First-principles data

DFT-LDA predicts that Sb4S2TeSe3 (Pm) (remark: doubtful: it includes the strain energy of another functional's geometry) has a mixing energy relative to Sb2STe2 and Sb2SSe2 in the R-3m structure of 9.878 meV per atom.